Computed values

Q: What does DFT (r2SCAN) give for P2SeVY4 (space group P2/m)?
A: The average of the 6 shortest interatomic distances from the V site is 3.004 angstrom.

Q: What does DFT (r2SCAN) give for CuGeTi2 (space group P4/mmm) (+1% biaxial strain parallel to (001))?
A: The density of electronic states g(E) within roughly 0.2 eV on either side of the Fermi level is 0.926 states/eV per atom, the Fermi velocity averaged over the Fermi surface is 2.570 10⁵ m/s, the energy difference ΔE with respect to the unstrained lattice is 1.213 meV atom⁻¹ and the average in-plane normal stress (+ tensile, − compressive) is 1.201 GPa.